crystal; symmetry; case; functional; remark; result
the gas-phase dissociative ionization e⁻ + HfOI2 → HfOI + I⁺ + 2 e⁻; -; -; ωB97M-V//ωB97X-D3(BJ); "not checked against measurements; includes a large, rough spin-orbit shift"; thermochemical reaction threshold ΔE(0 K) 13.90 eV
Σ5 (310)[001] symmetric tilt coincidence-site-lattice boundary in CsCl-type IrAl with Cu occupying the Ir site; -; replacing Ir at the most compressed boundary site, coverage of one solute atom per 0.85 nm²; r2SCAN; not checked against measurements; energy of the segregated solute minus that of the solute on a substitutional site in bulk IrAl 0.13 eV
formation of MoO(NH)Cl₃* and H* from MoO(NH₂)Cl₃* on the Mo/N-terminated β-Mo₂N(001) slab; -; -; RPBE//rev-vdW-DF2; this method puts whole depositions too far uphill; surface reaction energy ΔE, each adsorbate in its own cell 0.31 eV
amorphous multicomponent oxide with In, Ga and Zn cations in a mole ratio of 2:3:1; -; "O atom (neighbours Ga at 1.79 Å (which has 4 O), Ga at 2.00 Å (5 O), In at 2.13 Å (5 O); 2.48 Å from the defect) at interstitial H (charge -1; as H on metal; nearest metals Ga at 1.8 Å, In at 2.0 Å, Ga at 2.8 Å, Ga at 3.0 Å and Ga at 3.2 Å)"; HSE06 on r²SCAN geometries; "such values missed their lab check; a learned potential made the glass; usually not the lowest form at this charge; the sign means little, as η is near 1"; "C_Q(¹⁷O) -4.04 MHz; EFG asymmetry parameter η 0.99"
free-standing α-Ga₂O₃(0001) slab (corundum, R-3c) with 10 cation layers; -; pristine surface, indexed using lattice parameters 5.0, 5.0 and 13.4 Å; r²SCAN+rVV10; not checked against measurements; "⟨M–O⟩ bond length of 3-coordinated surface O atoms 1.89 Å; mean net Bader charge of surface O coordinated to 3 metal atoms -1.26 e"
amorphous InGaO_x (In/Ga = 2/1); -; "O atom (bonded to 1 In and 2 Ga; to 1 In and 3 Ga without the defect; 3.64 Å from the defect) at interstitial H (charge -1; as a hydroxyl; nearest metals In at 2.4 Å, In at 2.5 Å, In at 2.6 Å, Ga at 2.8 Å and In at 3.1 Å)"; r2SCAN; "not checked against measurements; a learned potential made the glass; the structure isn't a minimum in HSE06; it may ionize in a larger cell; metals trap two of the electrons, and in HSE06 such forms are almost never as stable as charge +1; without the cell's charged background, about 0.2 eV higher per unit of positive charge; with the core hole its sign may differ"; "initial-state O 1s core-level binding energy shift relative to the O average in the defect-free film -0.37 eV; initial-state contribution to the O 1s binding energy shift, referenced to the same atom with no defect present -0.23 eV"
one Li atom on free-standing monolayer 1H-WSe2 with two neighbouring Se vacancies in the upper face; -; where it lands from below; r²SCAN+rVV10; -; "QTAIM charge of Li 0.90 e; Hirshfeld magnetic moment of Li 0.00 μB; total spin magnetic moment 1 μB; distance of closest approach between Li and Se atoms 2.47 Å"
amorphous In-Ga-Zn oxide (In:Ga:Zn = 2:2:1); -; "O atom (bonded to 2 In and 2 Zn; 3.15 Å from the defect) at interstitial H (charge -1; as H on metal; nearest metals In at 1.9 Å, In at 1.9 Å, Zn at 3.0 Å, Ga at 3.3 Å and In at 3.4 Å)"; r2SCAN; "such values missed their lab check; a learned potential made the glass; usually not the lowest form at this charge"; "C_Q(¹⁷O) 2.86 MHz; EFG asymmetry parameter η 0.07"
Heusler Ni₂ZrIn; -; crystal structure from r2SCAN; r2SCAN; -; average carrier speed at the Fermi level 3.82 ×10⁵ m/s
adlayer of Me-amd on Al-terminated RuAl(100); -; 1.61 nm² cell, Me-amd: N,N'-dimethylacetamidinate; r²SCAN+rVV10//rev-vdW-DF2; not checked against measurements; "adsorbate formation energy, averaged over all adsorbates at 0.6/nm², with respect to CH₄(g), NH₃(g) and H₂(g) 2.66 eV; adsorbate formation energy, averaged over all adsorbates at 1.2/nm², with respect to CH₄(g), NH₃(g) and H₂(g) 2.62 eV; adsorbate formation energy, averaged over all adsorbates at 1.9/nm², with respect to CH₄(g), NH₃(g) and H₂(g) 2.63 eV; adsorbate formation energy, averaged over all adsorbates at 2.5/nm², with respect to CH₄(g), NH₃(g) and H₂(g) 2.61 eV; adsorbate formation energy, averaged over all adsorbates at 3.1/nm², with respect to CH₄(g), NH₃(g) and H₂(g) 2.73 eV; adsorbate formation energy, averaged over all adsorbates at 3.7/nm², with respect to CH₄(g), NH₃(g) and H₂(g) 2.96 eV"
hexagonal Ta₅Ge₃B; No. 193; crystal structure from r2SCAN; r²SCAN + Boltzmann transport with a constant mean free path; "this method missed its lab check; a component's sign depends on the scattering that is assumed; the bands' parts of the mean Hall coefficient nearly cancel, so unequal scattering could change even its sign"; "initial slope dρ_H/dB of the ordinary Hall resistivity for B ∥ a at 295 K (negative if electron-like) -1.80 ×10⁻¹⁰ m³/C; ordinary Hall coefficient R0 in the low-field limit (T = 295 K, H ∥ c, negative for electrons) 1.58 ×10⁻¹⁰ m³/C; 295 K ordinary Hall coeff. (low field, avg. over directions, − for electrons, + for holes) -0.672 ×10⁻¹⁰ m³/C"
α-cristobalite SiO₂(101) terminated by 4.9 non-geminal single silanol groups per nm²; -; "reaction O-SiMe3* + Sn(NMe2)4 → O-Sn(NMe2)3* + SiMe3(NMe2) (inhibitor's displacement; following O-H* + SiMe3(NMe2) → O-SiMe3* + HNMe2; the grafted Si is bonded to one O of the surface), slab model with a 1.63 nm² lateral cell"; r²SCAN+rVV10; -; "change in activation energy on including ZPE, with the adsorbed state as the initial state -0.04 eV; ΔZPE of the transition state relative to the separated reactants -0.04 eV; ZPE correction to the adsorption energy of the unreacted adsorbed state 0.00 eV; zero-point vibrational energy (ZPVE) correction to the reaction energy between separated reactants and separated products 0.00 eV"
low-density amorphous InGaZnO₄ (5.53 g/cm³); -; O atom (bonded to 3 In and 1 Zn at 2.02 to 2.19 Å), pristine, quenched model 2; r²SCAN with semicore states; "such values missed their lab check; a learned potential made the glass"; C_Q(¹⁷O) -2.25 MHz
bare TiN(100); -; reaction pyridine → C5H4N* + H* (by C-H scission, with the H going to the surface's N), 1.16 nm² cell, gas at 10 Pa; transition-state theory on r²SCAN+rVV10; "this method missed its lab check on sticking probabilities; its electronic state is in doubt; the product can fall back, so it assumes a further step that takes 1 s; with estimated vibrations"; "base-10 logarithm of the per-site net rate in s⁻¹ at 150 °C, assuming no competing reactions -12.4; base-10 logarithm of the per-site net rate in s⁻¹ at 250 °C, assuming no competing reactions -11.1; base-10 logarithm of the per-site net rate in s⁻¹ at 350 °C, assuming no competing reactions -11.3; base-10 logarithm of the per-site net rate in s⁻¹ at 450 °C, assuming no competing reactions -11.5"
hexagonal osmium; No. 194; freestanding [0001]-oriented nanowire, 1.5 nm in diameter,, 54-atom repeat unit; PBEsol on rescaled r²SCAN geometries; functionals differ widely on its moments; density of states at the Fermi level 1.44 states/(eV atom)
the reaction Ru(hfac)2* → Ru(CF3C(O)CC(CF3)O)(hfac)* + H* on Ru(0001); -; hfac: hexafluoroacetylacetonate; RPBE//rev-vdW-DF2; -; activation energy from the adsorbed reactant 1.09 eV
wurtzite gallium nitride; No. 186; Zr atom occupying a Ga lattice site (Zr_Ga), +1 charge state, 1 × 10²⁰ defects per cm³, excluding scattering by free carriers, isotropic average; PBEsol (partly with r²SCAN force constants) + T-matrix and Boltzmann transport; "the same calculation in r2SCAN missed its lab check on dopants that give free carriers; the defect's scattering is probably a little low; from a small supercell, whose images affect the defect strongly"; LTC at room temperature with the defect modelled solely by changes in interatomic force constants 156 W/(m·K)
surface reaction CHNH₂_ads → CNH₂_ads + H_ads on single-crystal Mo(111); -; -; harmonic transition-state theory on rev-vdW-DF2; this method missed its lab check on barriers; "log10 of the forward rate constant in s⁻¹ at 200 °C 11.9; log10 of the forward rate constant in s⁻¹ at 300 °C 12.1; log10 of the forward rate constant in s⁻¹ at 400 °C 12.2; log10 kb (s⁻¹ per site, unit coverages) at 300 °C 5.5"
wurtzite-type AlN with lanthanum substituted on 33.3% of the cation sites; -; (0001)-oriented film at +2% biaxial strain, single Al₃₂La₁₆N₄₈ special quasirandom structure; r2SCAN; not checked against measurements; "ε11^S (static, ⊥ c) 16.66; static dielectric constant parallel to c at constant strain, ε∥^S 19.06"
diamond cubic silicon; -; Sc on a lattice site (Sc_Si), charge 0, spin 1/2, about Cs symmetry, nucleus: Si with 4 Si at 2.35 to 2.36 Å, 7.17 Å from the atom with the most spin, mean of 2 alike; HSE06; "sensitive to the k-mesh; the isotropic part lacks core polarization"; "eigenvalue of A(²⁹Si) closest to zero -2.22 MHz; median-magnitude eigenvalue of A(²⁹Si) -2.43 MHz; silicon-29 hyperfine interaction along the principal axis of strongest coupling -5.88 MHz"
tetragonal lanthanum nickel borocarbide; No. 139; crystal structure from r2SCAN; r²SCAN + Boltzmann transport with a constant mean free path; this method missed its lab check; "apparent carrier density 1/(e·abs(⟨RH⟩)) at 295 K 8.38 ×10²² cm⁻³; Hall mobility per nm of mean free path at 295 K 0.602 cm² V⁻¹ s⁻¹"
cubic trinickel silicide; No. 221; interstitial C diffusion, rate-limiting transition state for 3D diffusion, C adjacent to 4 Ni; r2SCAN; -; "energy ħω of the lower of the two C modes transverse to the diffusion path (frozen lattice) 45 meV; ħω of C (stiffer of two modes perpendicular to the path, fixed host) 120 meV"
the reaction CH3C(CH3)OH* → CH3C(CH2)OH* + H* on Cu(111); -; -; optB88-vdW//rev-vdW-DF2; not checked against measurements; surface reaction energy ΔE, each adsorbate in its own cell -0.19 eV
β-Si₃N₄(0001) passivated by 6.0 NH₂ and 6.0 NH per nm²; -; etch step (*N)2(*NH)Si(NH2) + HCl(g) + H2O(g) → (*N)2(*NH)SiCl + H2O(g) + NH3(g) (HCl replacing NH2, with H2O as the proton's relay), periodic surface cell, 1.50 nm² in area; r²SCAN+rVV10; the saddle covers only a later part of the step; "silicon-chlorine distance in the transition-state geometry, for the bond that forms 2.76 Å; oxygen-hydrogen distance in the transition-state geometry, for the bond that forms 0.98 Å; nitrogen-hydrogen distance in the transition-state geometry, for the bond that forms 1.02 Å; r(Cl-H) at the TS, bond broken 2.12 Å; r(O-H) at the TS, bond broken 3.78 Å; r(Si-N) at the TS, bond broken 2.81 Å"